First-principles data

AgCdPO4 (I-4) was studied in r²SCAN (remark: without LO-TO splitting), where its top optical phonon equals 1007 cm⁻¹.